Simulation summary

With LAK on r2SCAN geometries, we obtain for an O atom (bonded to 1 In, 1 Ga and 1 Zn; 3.51 Å from the defect) at an O vacancy (charge 0; the missing O was bonded to 1 In and 2 Ga; nearest metals Ga at 1.5 Å, In at 1.9 Å, Ga at 2.7 Å, Zn at 3.2 Å and Zn at 3.3 Å) in a-InGaZnO4 (low density, 4.75 g/cc) (remark: such values missed their lab check; a learned potential made the glass) a quadrupole coupling C_Q of ¹⁷O of 4.89 MHz.
With r2SCAN with semicore states, we obtain for an O atom (bonded to 2 In and 1 Ga at 1.80 to 2.17 Å) in amorphous In-Ga-Zn oxide (In:Ga:Zn = 3:2:1) (defect-free, quenched sample 1) (remark: such values missed their lab check; a learned potential made the glass) a quadrupole coupling C_Q of ¹⁷O of 5.67 MHz.
With r2SCAN with semicore states, we obtain for an O atom (bonded to 2 Ga and 1 Zn at 1.86 to 2.04 Å) in amorphous oxide with a metal composition of In:Ga:Zn = 1:3:2 (undefected host, quenched structure no. 1) (remark: such values missed their lab check; a learned potential made the glass) a quadrupole coupling C_Q of ¹⁷O of -3.46 MHz.
With r2SCAN with semicore states, we obtain for an O atom (bonded to 2 In and 2 Zn at 2.01 to 2.15 Å) in amorphous oxide with a metal composition of In:Ga:Zn = 3:1:1 (undefected host, quenched structure no. 2) (remark: such values missed their lab check; a learned potential made the glass) a quadrupole coupling C_Q of ¹⁷O of 2.42 MHz.
Calculations on an O atom (bonded to 1 In, 1 Ga and 1 Zn; 2.50 Å from the defect) at interstitial H (charge +1; as a hydroxyl; nearest metals Ga at 2.4 Å, Zn at 2.5 Å, Ga at 2.5 Å, Ga at 2.8 Å and In at 2.9 Å) in amorphous oxide with a metal composition of In:Ga:Zn = 2:2:1 with DFT (r2SCAN) (remark: such values missed their lab check; a learned potential made the glass; includes a lasting rearrangement of the glass) yield a quadrupole coupling C_Q of ¹⁷O of 4.50 MHz and a field-gradient asymmetry η of 0.61.
With LAK on r2SCAN geometries, we obtain for an O atom (bonded to 1 In, 1 Ga and 2 Zn; 3.80 Å from the defect) at interstitial H (charge +1; as a hydroxyl; nearest metals Zn at 2.3 Å, Ga at 2.4 Å, Ga at 2.7 Å, Zn at 2.9 Å and Zn at 3.1 Å) in amorphous oxide with a metal composition of In:Ga:Zn = 1:1:2 (remark: such values missed their lab check; a learned potential made the glass; includes a lasting rearrangement of the glass) a quadrupole coupling C_Q of ¹⁷O of -2.14 MHz.
Calculations on an O atom (bonded to 1 Ga and 2 Zn; 2.71 Å from the defect) at an O vacancy holding one H (charge -1; as H on metal; the missing O was bonded to 2 In and 1 Zn; nearest metals In at 1.7 Å, In at 2.1 Å, Zn at 2.1 Å, In at 3.4 Å and In at 3.5 Å) in amorphous In-Ga-Zn oxide (In:Ga:Zn = 4:2:3) with LAK on r2SCAN geometries (remark: such values missed their lab check; a learned potential made the glass; metals trap two of the electrons, and in HSE06 such forms are almost never as stable as charge +1) yield a quadrupole coupling C_Q of ¹⁷O of 4.12 MHz.
Calculations on an O atom (bonded to 3 In and 1 Zn at 2.07 to 2.20 Å) in amorphous oxide with a metal composition of In:Ga:Zn = 2:1:2 (undefected host, quenched structure no. 3) with r2SCAN with semicore states (remark: such values missed their lab check; a learned potential made the glass) yield a quadrupole coupling C_Q of ¹⁷O of -2.13 MHz.
Calculations on an O atom (bonded to 1 Ga and 2 Zn; to 1 Ga and 3 Zn without the defect; 3.70 Å from the defect) at an O vacancy holding two H (charge +2; as one H on metal and a hydroxyl; the missing O was bonded to 1 In, 1 Ga and 1 Zn; nearest metals Ga at 2.1 Å, Zn at 2.5 Å, In at 2.7 Å, Zn at 3.3 Å and Ga at 3.5 Å) in amorphous In-Ga-Zn oxide (In:Ga:Zn = 1:3:6) with HSE06 on r2SCAN geometries (remark: such values missed their lab check; a learned potential made the glass) yield a quadrupole coupling C_Q of ¹⁷O of 4.46 MHz.
Calculations on an O atom (bonded to 2 In and 2 Zn; 2.76 Å from the defect) at an O vacancy holding one H (charge +1; as H on metal; the missing O was bonded to 1 Ga and 2 Zn; nearest metals Ga at 1.8 Å, Zn at 2.0 Å, Zn at 2.3 Å, Zn at 2.9 Å and Zn at 3.2 Å) in amorphous oxide with a metal composition of In:Ga:Zn = 5:1:3 with LAK on r2SCAN geometries (remark: such values missed their lab check; a learned potential made the glass; the sign means little, as η is near 1) yield a quadrupole coupling C_Q of ¹⁷O of -1.38 MHz.
Calculations on an O atom (bonded to 1 In and 3 Zn at 1.96 to 2.14 Å) in amorphous oxide with a metal composition of In:Ga:Zn = 2:1:3 (undefected host, quenched structure no. 1) with r2SCAN with semicore states (remark: such values missed their lab check; a learned potential made the glass) yield a quadrupole coupling C_Q of ¹⁷O of -2.02 MHz.
With DFT (r2SCAN), we obtain for an O atom (neighbours Zn at 1.99 Å (which has 4 O), In at 2.04 Å (4 O), In at 2.19 Å (6 O), In at 2.35 Å (6 O); 3.23 Å from the defect) at an O vacancy holding one H (charge +1; as H on metal; the missing O was bonded to 3 In and 1 Zn; nearest metals In at 2.0 Å, Zn at 2.5 Å, In at 2.6 Å, In at 2.8 Å and In at 3.0 Å) in amorphous In-Zn-O with In:Zn = 5:1 (remark: such values missed their lab check; a learned potential made the glass) a quadrupole coupling C_Q of ¹⁷O of -3.09 MHz and a field-gradient asymmetry η of 0.85.
With LAK on r2SCAN geometries, we obtain for an O atom (bonded to 3 In and 1 Zn; 3.53 Å from the defect) at interstitial H (charge +1; as a hydroxyl; nearest metals In at 2.6 Å, Zn at 2.6 Å, In at 2.7 Å, In at 2.9 Å and In at 3.0 Å) in amorphous In-Zn-O with In:Zn = 1:1 (remark: such values missed their lab check; a learned potential made the glass; includes a lasting rearrangement of the glass) a quadrupole coupling C_Q of ¹⁷O of 2.94 MHz.
With DFT (r2SCAN), we obtain for an O atom (bonded to 3 Ga; 3.05 Å from the defect) at interstitial H (charge -1; as a hydroxyl; nearest metals Ga at 2.5 Å, Ga at 2.5 Å, Ga at 2.5 Å, In at 2.5 Å and Ga at 3.1 Å) in amorphous In-Ga oxide (In:Ga = 1:1) (remark: such values missed their lab check; a learned potential made the glass; metals trap two of the electrons, and in HSE06 such forms are almost never as stable as charge +1; includes a lasting rearrangement of the glass) a quadrupole coupling C_Q of ¹⁷O of 2.39 MHz and a field-gradient asymmetry η of 0.65.
With LAK on r2SCAN geometries, we obtain for an O atom (bonded to 2 In and 1 Ga; 2.91 Å from the defect) at interstitial H (charge -1; as H on metal; nearest metals Zn at 1.8 Å, In at 1.9 Å, In at 2.8 Å, Zn at 3.1 Å and Ga at 3.3 Å) in amorphous In-Ga-Zn oxide (In:Ga:Zn = 3:1:2) (remark: such values missed their lab check; a learned potential made the glass; usually not the lowest form at this charge) a quadrupole coupling C_Q of ¹⁷O of 4.95 MHz.
Calculations on an O atom (bonded to 3 Ga; 2.70 Å from the defect) at an O vacancy (charge 0; the missing O was bonded to 3 Ga; nearest metals Ga at 1.1 Å, Ga at 1.7 Å, Ga at 2.6 Å, Ga at 3.1 Å and Ga at 3.5 Å) in Ga2O3 (amorphous) with DFT (r2SCAN) (remark: such values missed their lab check; a learned potential made the glass) yield a quadrupole coupling C_Q of ¹⁷O of 5.77 MHz and a field-gradient asymmetry η of 0.30.
Calculations on an O atom (bonded to 1 Ga and 2 Zn; 1.53 Å from the defect) at interstitial H (charge -1; as a hydroxyl; nearest metals Zn at 2.4 Å, Ga at 2.5 Å, Zn at 2.6 Å, Ga at 2.7 Å and Zn at 2.7 Å) in amorphous oxide with a metal composition of In:Ga:Zn = 1:2:1 with HSE06 on r2SCAN geometries (remark: such values missed their lab check; a learned potential made the glass; it may ionize in a larger cell; metals trap two of the electrons, and in HSE06 such forms are almost never as stable as charge +1) yield a quadrupole coupling C_Q of ¹⁷O of 4.88 MHz.
Calculations on an O atom (bonded to 1 Ga and 2 Zn; 2.75 Å from the defect) at an O vacancy (charge 0; the missing O was bonded to 4 Zn; nearest metals Zn at 1.5 Å, Zn at 1.5 Å, Zn at 1.8 Å, Ga at 2.9 Å and Zn at 3.0 Å) in amorphous Ga-Zn-O with Ga:Zn = 1:2 with DFT (r2SCAN) (remark: such values missed their lab check; a learned potential made the glass) yield a quadrupole coupling C_Q of ¹⁷O of 4.89 MHz and a field-gradient asymmetry η of 0.62.
Calculations on an O atom (bonded to 1 In and 3 Zn; 3.25 Å from the defect) at an O vacancy (charge +2; the missing O was bonded to 3 In and 2 Zn; nearest metals In at 2.5 Å, In at 2.5 Å, Zn at 2.5 Å, In at 2.6 Å and Zn at 2.7 Å) in amorphous In-Zn-O with In:Zn = 1:5 with LAK on r2SCAN geometries (remark: such values missed their lab check; a learned potential made the glass; the sign means little, as η is near 1) yield a quadrupole coupling C_Q of ¹⁷O of 2.30 MHz.
With LAK on r2SCAN geometries, we obtain for an O atom (bonded to 4 Zn; 3.89 Å from the defect) at interstitial H (charge -1; as H on metal; nearest metals Ga at 1.6 Å, Zn at 2.0 Å, Zn at 2.8 Å, Zn at 2.9 Å and Zn at 3.1 Å) in amorphous Ga-Zn-O with Ga:Zn = 1:5 (remark: such values missed their lab check; a learned potential made the glass; usually not the lowest form at this charge; includes a lasting rearrangement of the glass) a quadrupole coupling C_Q of ¹⁷O of -2.33 MHz.
With LAK on r2SCAN geometries, we obtain for an O atom (bonded to 2 In and 1 Ga; 3.56 Å from the defect) at an O vacancy holding one H (charge +1; as H on metal; the missing O was bonded to 4 In; nearest metals In at 2.1 Å, In at 2.2 Å, In at 2.3 Å, In at 3.0 Å and Ga at 3.3 Å) in amorphous In-Ga-O with In:Ga = 3:1 (remark: such values missed their lab check; a learned potential made the glass) a quadrupole coupling C_Q of ¹⁷O of 4.27 MHz.
With HSE06 on r2SCAN geometries, we obtain for an O atom (bonded to 3 In and 1 Zn; 2.90 Å from the defect) at interstitial H (charge +1; as a hydroxyl; nearest metals Zn at 2.2 Å, In at 2.6 Å, In at 2.7 Å, In at 2.8 Å and In at 2.9 Å) in amorphous oxide with a metal composition of In:Ga:Zn = 10:1:1 (remark: such values missed their lab check; a learned potential made the glass; the sign means little, as η is near 1) a quadrupole coupling C_Q of ¹⁷O of -0.95 MHz.
Calculations on an O atom (bonded to 1 Ga and 2 Zn; 3.12 Å from the defect) at an O vacancy holding two H (charge 0; as two H on metals; the missing O was bonded to 2 Ga and 1 Zn; nearest metals Ga at 1.8 Å, Zn at 1.9 Å, Ga at 2.2 Å, Zn at 3.2 Å and Ga at 3.2 Å) in amorphous Ga-Zn-O with Ga:Zn = 1:1 with LAK on r2SCAN geometries (remark: such values missed their lab check; a learned potential made the glass) yield a quadrupole coupling C_Q of ¹⁷O of 4.90 MHz.
With LAK on r2SCAN geometries, we obtain for an O atom (bonded to 2 In and 2 Zn at 1.92 to 2.18 Å) (the lower in coupling of 2 such) in amorphous In-Zn-O with In:Zn = 1:3 (undefected host, quenched structure no. 1) (remark: such values missed their lab check; a learned potential made the glass; the sign means little, as η is near 1) a quadrupole coupling C_Q of ¹⁷O of 0.88 MHz.
With HSE06 on r2SCAN geometries, we obtain for an O atom (bonded to 2 In and 1 Ga at 1.86 to 2.14 Å) in amorphous oxide with a metal composition of In:Ga:Zn = 2:1:1 (undefected host, quenched structure no. 1) (remark: such values missed their lab check; a learned potential made the glass) a quadrupole coupling C_Q of ¹⁷O of 6.11 MHz.
Calculations on an O atom (bonded to 1 In and 2 Zn; 3.47 Å from the defect) at interstitial H (charge +1; as a hydroxyl; nearest metals Zn at 2.4 Å, Zn at 2.4 Å, Zn at 2.5 Å, Zn at 2.7 Å and Zn at 2.8 Å) in amorphous oxide with a metal composition of In:Ga:Zn = 1:1:4 with LAK on r2SCAN geometries (remark: such values missed their lab check; a learned potential made the glass) yield a quadrupole coupling C_Q of ¹⁷O of 3.39 MHz.
Calculations on an O atom (bonded to 1 In and 3 Zn; 3.13 Å from the defect) at an O vacancy holding two H (charge +2; as one H on metal and a hydroxyl; the missing O was bonded to 1 In, 1 Ga and 1 Zn; nearest metals Zn at 1.7 Å, Ga at 2.0 Å, In at 2.8 Å, Zn at 3.3 Å and Zn at 3.3 Å) in amorphous oxide with a metal composition of In:Ga:Zn = 5:1:6 with HSE06 on r2SCAN geometries (remark: such values missed their lab check; a learned potential made the glass) yield a quadrupole coupling C_Q of ¹⁷O of 2.04 MHz.
With HSE06 on r2SCAN geometries, we obtain for an O atom (bonded to 3 Ga; 2.35 Å from the defect) at interstitial H (charge -1; as a hydroxyl; nearest metals Ga at 2.4 Å, Ga at 2.5 Å, Ga at 2.9 Å, In at 3.1 Å and Ga at 3.3 Å) in amorphous oxide with a metal composition of In:Ga:Zn = 1:4:1 (remark: such values missed their lab check; a learned potential made the glass; metals trap two of the electrons, and in HSE06 such forms are almost never as stable as charge +1) a quadrupole coupling C_Q of ¹⁷O of 4.70 MHz.